Simulation summary

Crystal	Space group	Functional	r2SCAN electron mean free path at 300 K [nm]
L12 TiPt<sub>3</sub>	-	phonons alone in r²SCAN, at 300 K	45.9
Lu2 Pt1 Zn1	Fm-3m	phonons alone in r²SCAN, at 300 K	7.0
Au2 Ca1 Pd4 Y1	I4/mmm	phonons alone in r²SCAN, at 300 K	46.3
Al9 Ba1 Rh2	P6/mmm	phonons alone in r²SCAN, at 300 K	21.3
Hg2 Li1 Mg1	P4/mmm	phonons alone in r²SCAN, at 300 K	11.3
half-Heusler MgPtSb	-	phonons alone in r²SCAN, at 300 K	10.2
Pd1 Pt2 Y1	P4/mmm	phonons alone in r²SCAN, at 300 K	13.0
ordered Hf<sub>0.5</sub>Ti<sub>0.5</sub>C	R-3m	phonons alone in r²SCAN, at 300 K	20.9